DFT results

crystal; symmetry; system; functional; remark; result
absorbed moisture (a single H2O, molecular or as two -OH groups) in InGaZnO₄ quenched to the amorphous state at 270 K/ps; -; at a site beside a void where it rests at charge 0 as two hydroxyls, with O bonded to Ga at 1.99 Å, Zn at 2.02 Å, Zn at 2.03 Å, and O bonded to Ga at 2.03 Å, In at 2.26 Å, In at 2.46 Å, Fermi level at the conduction band minimum, against water vapour; HISS; "a learned potential made the glass; not checked against measurements, and a related check on crystals missed; without dispersion; one site in one model"; formation energy at charge 0 -1.46 eV
a-SiO₂ with a surface OH coverage of 4.1 per nm²; -; "reaction O-H* + HfCp2Me2 → O-Hf(C5H5)2Me* + CH4 (HfCp2Me2 = bis(cyclopentadienyl)dimethylhafnium) at a full inhibitor layer of (dimethylamino)trimethylsilane (bound by SiMe3(NMe2) + H* → SiC3H9* + C2H7N; 2.8 per nm²), less one molecule per cell,, 1.45 nm² cell, gas at 10 Pa"; transition-state theory on ωB97M-V//r²SCAN+rVV10; "not checked against measurements; one patch of a glass that a learned potential made; the slab has a lower form; with estimated vibrations"; "Arrhenius Ea of the reaction from the adsorbed state at 250 °C 1.04 eV; lg(k/s⁻¹) for the reaction starting from the adsorbed state, 250 °C 1.5; log10 of the reverse rate constant in s⁻¹ at 250 °C -9.3; lg(k_des/s⁻¹) for gaseous product desorption, T = 250 °C 13.0; decadic logarithm of the reaction probability per incident molecule at 250 °C -8.8"
adsorbate-free Ru(0001); -; "surface Ru atom (bonded to 9 Ru, and to Al and C of the adsorbate; 0.1 Å above the adsorbate-free surface's top heavy atom; one of 2 alike) beside intact adsorbed AlMe2Cl, coverage 0.99 per nm²"; r²SCAN ΔSCF on r²SCAN+rVV10 geometries; "its lab check passed, but had no case like this; at best metastable, as a reacted form is lower"; "Ru 3d5/2 core-level binding energy relative to EF (calibrated against one experimental peak) 279.70 eV; Ru 3d5/2 BE shift from the substrate signal -0.30 eV; initial-state part of BE(Ru 3d5/2) − BE(substrate Ru 3d5/2) -0.28 eV; final-state relaxation term in BE(Ru 3d5/2) − BE(substrate Ru 3d5/2) -0.02 eV"
monoclinic HfO2; P21/c; As on Hf's site, charge 0, spin 1/2, about C1 symmetry, nucleus: O with 1 As at 1.79 Å and 2 Hf at 2.13 to 2.18 Å, 1.79 Å from the atom with the most spin; PBEsol on HSE06 geometries; this charge is never the stable one; "¹⁷O hyperfine coupling (Axx + Ayy + Azz)/3 -24.4 MHz; ¹⁷O axial hyperfine parameter b with A∥ = a + 2b -14.4 MHz; ¹⁷O CQ -5.69 MHz; local spin population from Voronoi analysis 0.084 electrons"